{"compound": "SrZr2N3", "space_group": "P-3m1", "method": "r2SCAN", "phonon-limited resistivity at 300 K along the best direction [μΩ cm]": 34.29, "ratio of the highest to the lowest resistivity by direction": 1.57, "phonon-limited resistivity at 77 K by Ziman's formula in r2SCAN [μΩ cm]": 3.43, "rise of the phonon-limited resistivity with temperature at 300 K in r2SCAN [% per K]": 0.432, "Drude lifetime of the electrons at 300 K in r2SCAN [fs]": 6.6, "plasma energy in r2SCAN [eV]": 4.36}
{"compound": "TiW4", "space_group": "R-3m", "method": "r2SCAN", "net magnetic moment [μB per atom]": 0.0}
{"compound": "Ti3O4F", "space_group": "Immm", "method": "r2SCAN", "width of the clear window above the lowest plasmon [eV]": 2.11, "width of the hyperbolic range of photon energy [eV]": 0.79, "chroma C*": 20, "lightness L*": 76, "redness a*": -2, "yellowness b*": 19}
{"compound": "beta-SeO2", "space_group": "Pmc21", "method": "HSE06+D3", "calculated band gap [eV]": 5.3}
{"compound": "CdGa2GeAs4", "space_group": "Pmn21", "system": "wavelength: 850, thickness: 800, diameter: 10, bias: 2.8, gap: HSE06, bands: hse06", "method": "AMSET (on HSE06's bands)", "mobility of electrons in the photodiode [cm²/(V s)]": 6126.5, "mobility of holes in the photodiode [cm²/(V s)]": 354.5}
{"compound": "Ge3As4", "space_group": "P-43m", "method": "r2SCAN", "net magnetic moment [μB per atom]": 0.0}
{"compound": "InSn3GeTe5", "space_group": "R3m", "method": "r²SCAN+rVV10", "net magnetic moment [μB per atom]": 0.0}
{"compound": "Ag3Mg2O3", "space_group": "R-3m", "method": "r2SCAN", "width of the hyperbolic range of photon energy [eV]": 0.00, "chroma C*": 15, "lightness L*": 74, "redness a*": -7, "yellowness b*": 14, "least plasma energy over polarisations [eV]": 1.75}
{"compound": "LaBi3Ge3Se9S3", "space_group": "R3c", "method": "r2SCAN", "density [g/cm³]": 5.27, "energy above competing phases [meV/atom]": 163, "cohesive energy [eV/atom]": 3.35}
{"compound": "Bi7Pt10O24", "space_group": "P1", "method": "r2SCAN", "energy above competing phases [meV/atom]": 47}
{"compound": "Mg2HfB6", "space_group": "P6/mmm", "method": "r²SCAN with the coupling to phonons", "Sommerfeld coefficient γ in r2SCAN [mJ/(mol K²)]": 5.48}
{"compound": "Y2O2Se", "space_group": "P63/mmc", "system": "temperature: 300", "method": "Boltzmann equation in r²SCAN+rVV10", "mean lattice thermal conductivity in r2SCAN with dispersion forces at 300 K [W/(m K)]": 16.3, "lattice thermal conductivity in its worst direction at 300 K by the Boltzmann equation in r2SCAN [W/(m K)]": 13.07, "ratio of the best direction's lattice thermal conductivity to the worst's at 300 K by the Boltzmann equation in r2SCAN": 1.37, "mean width of the phonons, as a share of their frequency, at 300 K by the Boltzmann equation in r2SCAN [%]": 0.98, "share of the lattice thermal conductivity that is tunnelling between modes at 300 K by the Boltzmann equation in r2SCAN [%]": 1.10}
{"compound": "GeW2O6", "space_group": "P42/mnm", "method": "r²SCAN+U", "largest atomic moment [μB]": 0.90, "magnetisation [T]": 0.00, "lead of parallel spins over the best other order [meV per magnetic atom]": -135}
{"compound": "Si3Te5S", "space_group": "P21/c", "method": "r2SCAN", "bulk modulus [GPa]": 16}
{"compound": "ThCN", "space_group": "C2/m", "system": "gap: G0W0, wavelength: 193, period: 100, width: 30, height: 150", "method": "r²SCAN with the gap of G₀W₀@r²SCAN, with independent particles", "film's refractive index n at 193 nm": 2.28, "film's extinction coefficient k at 193 nm": 1.83}
{"compound": "Ag3In8Ga", "space_group": "P422", "method": "r2SCAN", "net magnetic moment [μB per atom]": 0.0}
{"compound": "Na2Ta3S6", "space_group": "P-62m", "method": "r2SCAN", "resistivity at 300 K [μΩ cm]": 96}
{"compound": "Li2ZnGeSe4", "space_group": "I-4", "system": "window: 150 450", "method": "HSE06", "strongest Raman line between 150 and 450 cm⁻¹ in HSE06 [cm⁻¹]": 211, "scattering efficiency of the strongest Raman line between 150 and 450 cm⁻¹ in HSE06 [10⁻⁹ per cm and steradian]": 931.4, "scattering efficiency of all the Raman lines between 150 and 450 cm⁻¹, longitudinal ones aside, in HSE06 [10⁻⁹ per cm and steradian]": 1575.9, "share of the strongest Raman line between 150 and 450 cm⁻¹ in the spectrum's area, in HSE06 [%]": 40, "highest vibration at Γ, without the longitudinal shift, in HSE06 [cm⁻¹]": 353}
{"compound": "Hf3Al3C", "space_group": "Fd-3m", "method": "r2SCAN", "density [g/cm³]": 9.10, "energy above competing phases [meV/atom]": 84, "cohesive energy [eV/atom]": 5.94, "states at Fermi level [per eV per atom]": 0.66}
{"compound": "MgSiO3", "space_group": "Pbcn", "method": "a fit to the RPA's screening (on r²SCAN's bands)", "inverse range of the screening [Å⁻¹]": 1.43}
{"compound": "La2Cu2O5", "space_group": "Pbam", "method": "r²SCAN+U", "volume [Å³ per atom]": 13}
{"compound": "RuAsSe", "space_group": "P21", "method": "r²SCAN+rVV10", "density [g/cm³]": 8.04, "energy above competing phases [meV/atom]": 31, "cohesive energy [eV/atom]": 4.68, "lab value": "RuAsSe (arsenopyrite type, P21/c): density 8.11 g/cm³ (298 K, X-ray density)"}
{"compound": "Pb2TiO4", "space_group": "P42/mbc", "method": "r²SCAN with independent particles and HSE06's gap, where absorption reaches 1 per μm", "remark": "by direct transitions alone, 0.36 eV above the indirect gap", "photon energy at which absorption reaches 1 per μm [eV]": 2.99}
{"compound": "Sc2S", "space_group": "P-3m1", "method": "r2SCAN", "largest atomic moment [μB]": 0.28, "magnetisation [T]": 0.00, "size of the spin polarisation at Fermi level [%]": 0.00, "lead of parallel spins over the best other order [meV per magnetic atom]": -15}
{"compound": "ThFeCo3Sn3Sb9", "space_group": "R3", "method": "r²SCAN+rVV10", "volume [Å³ per atom]": 22}
{"compound": "Ba2Ca3Cu4HgO10", "space_group": "P4/mmm", "method": "r²SCAN+U", "formation energy [eV per atom]": -2.0}
{"compound": "Ti3Nb2B2", "space_group": "Cmmm", "method": "r2SCAN", "bulk modulus [GPa]": 169}
{"compound": "Ba2Sr3P3H", "space_group": "C2/m", "system": "(001) surface", "method": "r2SCAN", "surface energy [J/m²]": 0.6}
{"compound": "In2BiP", "space_group": "I-42d", "method": "r2SCAN", "transmittance of daylight through a film 10 nm thick [%]": 31, "plasmonic quality −ε1/ε2 at 633 nm": 0.00, "reflectance at 633 nm [%]": 44, "contrast of the reflectance between polarisations at 633 nm [points]": 4}
{"compound": "Mo2GeSi", "space_group": "P-6m2", "system": "(11-23) surface", "method": "r2SCAN", "work function [eV]": 4.2}
{"compound": "V2RuSi", "space_group": "Pma2", "method": "r2SCAN", "bulk modulus [GPa]": 246}
{"compound": "Ba3NiO4", "space_group": "P42/mmc", "method": "r²SCAN+U", "formation energy [eV per atom]": -2.4}